First-principles data

We ran r²SCAN on an O atom (bonded to 1 In, 1 Ga and 2 Zn; 3.29 Å from the defect) at interstitial H (charge +1; as a hydroxyl; nearest metals Zn at 2.3 Å, Zn at 2.4 Å, Ga at 2.5 Å, Ga at 2.8 Å and In at 3.2 Å) in InGaZnO4 (amorphous, quench rate = 270 K/ps) (remark: not checked against measurements; a learned potential made the glass; without the cell's charged background, about 0.2 eV higher per unit of positive charge; with the core hole its sign may differ) and found that its initial-state O 1s core-level binding energy shift relative to the O average in the defect-free film is 1.11 eV and its initial-state O 1s core-level binding energy shift relative to the same atom in the defect-free structure is 0.75 eV.